DFT results

Ba$_{4}$GeP$_{4}$ (P$\bar{4}$3n)
functional: r²SCAN+rVV10
mean electron mass: 2.00 electron masses

radium magnesium fluoride (RaMgF$_{4}$) (Cmc2$_{1}$)
functional: DFT (r2SCAN)
mean electron mass: 0.44 electron masses

BeSiSb2 (I-42d)
functional: r²SCAN+rVV10
mean electron mass: 0.37 electron masses

rubidium sodium strontium chloride (Rb$_{2}$NaSrCl$_{5}$) (Cmc2$_{1}$)
functional: r²SCAN+rVV10
mean electron mass: 0.45 electron masses